* rhombohedral zinc scandium hafnium nitride (ZnSc8Hf6N15) (space group R3m): r2SCAN formation energy -2.0 eV/atom
* rhombohedral Dy9H11S8 (space group R-3m): r2SCAN+rVV10 with independent particles and HSE06's gap, where absorption reaches 1 per μm photon energy at which absorption reaches 1 per μm 2.82 eV
* triclinic Mg9Be6O4N7F (space group P1): HSE06 volume 8 Å³/atom
* tetragonal ZrTiRu4Sn2 intermetallic (space group P4/mmm), temperature: 300: Boltzmann equation in PET-MAD, on a structure that the potential relaxed and DFT didn't share of the lattice thermal conductivity that is tunnelling between modes at 300 K by the Boltzmann equation in a learned potential 1.00 %, share of the heat-carrying phonons' scattering that is by four-phonon collisions at 300 K by the Boltzmann equation in a learned potential 5.0 %, free path beyond which half of the heat is carried at 300 K by the Boltzmann equation in a learned potential 42.3 nm, lattice thermal conductivity along a at 300 K by the Boltzmann equation in a learned potential 21.02 W/(m K), lattice thermal conductivity along b at 300 K by the Boltzmann equation in a learned potential 21.02 W/(m K), lattice thermal conductivity along c at 300 K by the Boltzmann equation in a learned potential 19.99 W/(m K)
* orthorhombic iridium telluride (IrTe3) (space group Pca2_1): r2SCAN+rVV10 formation energy -0.3 eV/atom
* monoclinic Cs2WO2F4 (space group C2/c): r2SCAN volume 19 Å³/atom
* trigonal GeSi2O6 (space group P3_2): DD-r2SCANH with spin-orbit coupling computed band gap 9.2 eV
* triclinic barium ruthenium oxide (Ba3Ru2O10) (space group P-1): r2SCAN free path beyond which half of the heat is carried at 300 K by the Boltzmann equation in r2SCAN 9.6 nm, share of the heat-carrying phonons' scattering that is by four-phonon collisions at 300 K by the Boltzmann equation in r2SCAN 9.0 %